Computed values

When Si2H6 adsorbed on bare Pt(111) (coverage 0.94 per nm², reacted: split into 2 × SiH (on Pt) and 4 × H (on Pt), 4 Si-H and 1 Si-Si bonds opened) is calculated with r2SCAN+rVV10 (remark: some Bader basins are ill defined), the total Bader charge on the initial adsorbate atoms is 3.06 e.